Computed values

1. amorphous SiO$_{2}$ with 4.1×10¹⁴ OH/cm², reaction MoF6 → MoF5* + F* at a full inhibitor layer of acetylacetone (enol) (bound by Hacac → C5H7O2* + H*; 0.7 per nm²), 10 Pa gas pressure, 1.45 nm² cell: transition-state theory on rev-vdW-DF2//r2SCAN+rVV10 (remark: not checked against measurements; a product has no bond to the surface, and might desorb; from a constrained structure, not a true saddle; one patch of a glass that a learned potential made; the product can fall back, so it assumes a further step that takes 1 s; the slab has a lower form; with estimated vibrations) log10 of the net rate per site in s⁻¹ at 250 °C, ignoring competing reactions -4.1, log10 of the net rate per site in s⁻¹ at 400 °C, ignoring competing reactions -4.8, log10 of the net rate per site in s⁻¹ at 550 °C, ignoring competing reactions -6.1